Task: estimate the r²SCAN+rVV10 result for the reaction PH2C(CH3)3(g) → PHC(CH3)3* + H* (dissociative adsorption; PHC(CH3)3 goes to the Si rest atom and H to the Si adatom) at an adatom and the nearest rest atom (bare Si and bare Si) on clean adatom-covered Si(111)-(2×2) surface (1.54 nm² simulation cell) (remark: this method missed its lab check on barriers; the path was followed in a higher electronic state; the surface has already gained unpaired spins).
Answer: forward reaction barrier from the adsorbed state 0.30 eV

Q: What does ωB97M-V//r²SCAN+rVV10 give for the reaction O-VOCl2* + H2O + H2O → O-VOCl(OH)* + HCl + H2O (co-reactant's ligand exchange; following O-H* + VOCl3 → O-VOCl2* + HCl; the grafted V is bonded to one O of the surface) on alpha-cristobalite SiO2 (101) surface, single silanol coverage 4.9 /nm² (1.63 nm² simulation cell) (remark: r2SCAN+rVV10 missed its lab check on barriers)?
A: The forward reaction barrier from the adsorbed state is 0.78 eV, the apparent activation energy (TS relative to the separated reactants) is -0.36 eV, the Eb,rev referenced to the adsorbed products is 0.19 eV and the Ea,overall incl. desorption (largest energy increase from any state to a later one) is 1.24 eV.

Q: What does HSE06-D3(BJ)//r²SCAN+rVV10 give for the reaction AsH2C(CH3)3(g) → AsHC(CH3)3* + H* (dissociative adsorption; AsHC(CH3)3 goes to the Ge rest atom and H to the Ge adatom) at an adatom and the nearest rest atom (bare Ge and bare Ge) on clean adatom-covered Ge(111)-(2×2) surface (1.66 nm² simulation cell) (remark: r2SCAN+rVV10 missed its lab check on barriers)?
A: The forward reaction barrier from the adsorbed state is 0.23 eV, the apparent activation energy (TS relative to the separated reactants) is -0.61 eV, the energy barrier of the reverse step is 0.91 eV and the Ea,overall (largest energy increase from any state to a later one) is 0.23 eV.